With r2SCAN+rVV10, we obtain for LaNd$_6$BiO$_{12}$ in R$\bar{3}$, no. 148 an enthalpy of formation of -3.34 eV/atom.
With r²SCAN, we obtain for MoPt3 in Pmmn an incompressibility of 290 GPa.
With r²SCAN, we obtain for Ca$_2$Ru$_3$O$_8$ in R$\bar{3}$m, no. 166 an elastic shear modulus of 48 GPa and an elastic modulus (E) of 130 GPa.
Calculations on KSbS$_3$ in P2$_1$, no. 4 with r²SCAN yield an incompressibility of 16 GPa.
Calculations on LiMgTiSbO$_6$ in R3, no. 146 with r²SCAN yield a crystallographic density D$_x$ of 4.80 g/cm³, a formation energy ΔE$_{cp}$ relative to the most competing phases of 38 meV atom⁻¹ and an E$_{coh}$ per atom of 5.27 eV/atom.
Calculations on Tl$_2$Si$_4$O$_9$ in P6$_3$/m, no. 176 with r²SCAN yield an incompressibility of 104 GPa.
Calculations on HfZrIr$_2$Sb$_2$ in P$\bar{4}$m2, no. 115 with r²SCAN yield a magnetization M of 0.00 μB per atom.
With r²SCAN, we obtain for beta-SnB$_4$O$_7$ a calculated direct gap E$_g$^dir of 4.71 eV.
Calculations on Lu$_2$SiO$_4$(SO$_4$) in I$\bar{4}$m2, no. 119 with r²SCAN yield an elastic shear modulus of 73 GPa and an elastic modulus (E) of 188 GPa.
With G0W0 from r2SCAN, we obtain for AgHBrF in Cmc21 (start: r²SCAN) a smallest direct energy gap from single-shot GW with r²SCAN orbitals and eigenvalues of 3.69 eV and a minimum direct gap minus fundamental gap from G0W0 on top of r2SCAN of 0.00 eV.
Calculations on a (0001)-oriented Ir$_2$Si surface in P$\bar{3}$m1, no. 164 with r2SCAN+rVV10 yield a specific surface energy of 1.69 J m-2.
Calculations on a phosphorus-on-sulfur substitution in RbZn$_3$GaS$_5$ in C2, no. 5 with r²SCAN yield an acceptor emission bandwidth at RT of 0.38 eV.
With r²SCAN, we obtain for NaPt$_4$Si$_3$ in P4/mmm, no. 123 an incompressibility of 161 GPa.
With r²SCAN, we obtain for a (10$\bar{1}$4)-oriented CaZrSb$_2$ surface in R$\bar{3}$m, no. 166 a workfunction of 4.17 eV.
With r²SCAN, we obtain for NaBa4Y3H6O6 in P21/c a V/N of 17.0 A^3/atom.
Calculations on Cs$_7$Ca$_2$H$_{11}$ in C2/m, no. 12 with G0W0 with spin-orbit coupling yield a calculated band gap of 4.67 eV.